DFT results

Crystal & Symmetry & System & Method & Remark & Result \\
\hline
Y$_{2}$C electride & - & (11$\bar{2}$0) surface, 3.6 Å film & PBE & - & near-Fermi-level density of states (DOS, window half-width ≈ 0.2 eV) 0.948 states/eV per atom \\
rhombohedral In$_{2}$NSb & R3m, #160 & - & PBEsol & - & a 3.873 Å; c-axis length 21.60 Å; mass per unit volume 6.487 g/cm³; ⟨d$_{NN}$⟩ 2.338 Å; minimum distance between any two atoms 2.146 Å \\
trigonal ordered CuBr$_{0.5}$I$_{0.5}$ & P3m1, #156 & - & SevenNet-0 (machine-learned potential) & - & average volume per atom 25.5 A^3/atom \\
tetragonal PtCuAl$_{4}$ & I422, #97 & substitutional In on the Al site, 1 in 16 & PBEsol & - & near-Fermi-level density of states (DOS, window half-width ≈ 0.4 eV) 0.373 states/eV per atom \\
cubic Li$_{2}$RhGa & F$\bar{4}$3m, #216 & (1 1 0) surface, 6.3 Å film & PBEsol & - & near-Fermi-level density of states (DOS, window half-width ≈ 0.2 eV) 0.249 states/eV per atom \\
NiCu & C2/m & - & PBEsol & - & near-Fermi-level density of states (DOS, window half-width ≈ 0.2 eV) 1.056 states/eV per atom; average Fermi velocity 2.424 10⁵ m/s; spin polarization around the Fermi energy -45.60 %; largest local spin magnetic moment μ$_{spin}$ 0.242 Bohr magnetons \\
rhombohedral Ca$_{2}$N & R$\bar{3}$m, #166 & (11$\bar{2}$0) surface, 3.6 Å film & PBE & - & specific surface energy 0.60 J m-2 \\
rhombohedral InSbSeTe$_{2}$ & R3m, #160 & - & PET-MAD-S 1.6+D3(BJ) (machine-learned potential) & without LO-TO splitting & ω$_{max}$(Γ) 187 cm^-1 \\
hexagonal ordered W$_{0.5}$Mo$_{0.5}$Se$_{2}$ & P$\bar{6}$m2, #187 & substitutional As on the Se site (next to 3 Mo), 1 in 16 & r2SCAN+rVV10 & doubtful & net spin magnetic moment per cell 0.222 Bohr magnetons; largest local spin magnetic moment μ$_{spin}$ 0.031 Bohr magnetons \\
MgCdTe2 & P3m1 & - & GLLB-SC & - & calculated minimum direct band gap 2.409 eV \\
MgZnTe2 & R3m & - & MACE-MPA-0+D3(BJ) (machine-learned potential) & - & E$_{f}$ -0.58 eV atom⁻¹ \\
Hf3Zr2N5 & Immm & C substituting for N (site 3 of 3), 20% C & MS2 & - & near-Fermi-level density of states (DOS, window half-width ≈ 0.4 eV) 0.283 states/eV per atom \\
orthorhombic HfTaSi & Fmmm, #69 & (1 1 0) surface, 6.7 Å film & PBE & - & near-Fermi-level density of states (DOS, window half-width ≈ 0.2 eV) 0.996 states/eV per atom \\
AlGa3Sb4 & P-43m & - & revPBE & - & average volume per atom 31.3 A^3/atom \\
rhombohedral InS & R3m, #160 & free-standing 2D crystal, 4 layers & LDA & - & ionization energy 5.93 eV \\
orthorhombic LiP$_{5}$ & Pna2$_{1}$, #33 & (1 0 0) surface, 15.7 Å film & LDA & - & ionization energy 4.73 eV \\